Within PBE0-D3(BJ)//ωB97X-D3(BJ), gaseous iPr (name: isopropyl radical) is found to have an adiabatic ionization energy of 7.37 eV.